Simulation summary

Vanadium (V, which isn't a vacancy) on Si's site in diamond cubic Si (Fd-3m) (charge -1, spin 1, about Td symmetry, nucleus: Si with 3 Si at 2.34 Å and 1 V at 2.45 Å, 2.45 Å from the atom with the most spin, mean of 4 alike) was studied in r2SCAN on HSE06 geometries (remark: the isotropic part lacks core polarization), where its isotropic ²⁹Si hyperfine coupling a equals 45.5 MHz and its axial ²⁹Si hyperfine coupling b (A∥ = a + 2b) equals 2.38 MHz.